sapphire (aluminum oxide), rhenium on the aluminum site, +1 charge state with 3 unpaired e⁻
functional: HSE06 (partly with r2SCAN force constants) + T-matrix
remark: not checked against measurements; the defect's scattering is probably a little low; a weak resonance can come from the cell's size; leaves out scattering by the defect's spin or reorientation
ν_res for phonon scattering: 4.1 THz

4H-silicon carbide, platinum on the silicon site, 4H host, defect with net charge +2 on the hexagonal silicon lattice site
functional: HSE06 (partly with r2SCAN force constants) + T-matrix
remark: not checked against measurements; the defect's scattering is probably a little low; a weak resonance can come from the cell's size; from a small supercell, whose images affect the defect strongly
ν_res for phonon scattering: 3.3 THz

carbon [Fd-3m], interstitial chlorine, q = +1
functional: r2SCAN + T-matrix
remark: not checked against measurements
ν_res for phonon scattering: 5.6 THz

c-boron nitride, interstitial hydrogen, q = +1
functional: r2SCAN + T-matrix
remark: not checked against measurements; the defect's scattering is probably a little low; a weak resonance can come from the cell's size; rough, as an atom is too loosely held to be harmonic
ν_res for phonon scattering: 9.1 THz

zinc blende indium phosphide [F-43m], nitrogen on the phosphorus site, electrically neutral
functional: r2SCAN + T-matrix
remark: not checked against measurements
ν_res for phonon scattering: 2.9 THz

wurtzite aluminum nitride, oxygen on the nitrogen site, q = -1, with off-site relaxation of the oxygen atom
functional: r2SCAN + T-matrix
remark: not checked against measurements; the defect's scattering is probably a little low; a weak resonance can come from the cell's size
ν_res for phonon scattering: 2.6 THz

zinc blende GeSi, ruthenium on the silicon site, modeled as ordered, uncharged defect
functional: PBEsol (partly with r2SCAN force constants) + T-matrix
remark: not checked against measurements; from a small supercell, whose images affect the defect strongly; the real, disordered material conducts heat much less well
ν_res for phonon scattering: 2.0 THz

diamond cubic silicon, substitutional tantalum impurity, q = +1, with off-site relaxation of the tantalum atom
functional: r2SCAN + T-matrix
remark: not checked against measurements
ν_res for phonon scattering: 2.0 THz

germanium-I, substitutional tungsten impurity, neutral defect with 2 unpaired electrons
functional: HSE06 (partly with r2SCAN force constants) + T-matrix
remark: not checked against measurements; leaves out scattering by the defect's spin or reorientation; from a small supercell, whose images affect the defect strongly
ν_res for phonon scattering: 1.8 THz

beta-silicon nitride, interstitial zinc, q = +2
functional: PBEsol (partly with r2SCAN force constants) + T-matrix
remark: not checked against measurements; the defect's scattering is probably a little low; a weak resonance can come from the cell's size; this method makes the pure crystal's conductivity far too high; rough, as an atom is too loosely held to be harmonic
ν_res for phonon scattering: 1.3 THz

ZnInGaO4 [R3m], F on O's site, ordered model, (1 Ga + 3 Zn)-coordinated O site, charge +1
functional: r2SCAN + T-matrix
remark: not checked against measurements; the defect's scattering is probably a little low; a weak resonance can come from the cell's size; the real, disordered material conducts heat much less well
ν_res for phonon scattering: 2.1 THz

bixbyite indium(III) oxide, lanthanum on the indium site, C2 site of the In sublattice, no net charge
functional: PBEsol (partly with r2SCAN force constants) + T-matrix
remark: not checked against measurements
ν_res for phonon scattering: 2.1 THz